{"formula": "Ga₂Pb₂O₅", "sg": "Immm", "case": "at the lattice parameters of Pb₂Al₂O₅", "xc": "DFT-r2SCAN", "mean distance to the closest neighbouring atom [angstrom]": 1.914, "average distance from the Ga site to its 3 nearest neighbors [angstrom]": 1.760}
{"formula": "C₅N₄", "sg": "R3c", "xc": "r2SCAN+D3(BJ)", "remark": "doubtful", "CBM effective mass [m₀]": 2.24}
{"formula": "Pd₄Ru₃Fe₈Mn", "sg": "P4mm", "xc": "MACE-MPA-0 (machine-learned potential)", "lowest zone-centre optic mode frequency (negative when imaginary) [cm-1]": 37.21}
{"formula": "Cr₂NpGe₂", "sg": "I4/mmm", "xc": "rMS-RPBEl", "net magnetic moment μ [Bohr magnetons per atom]": 0.74}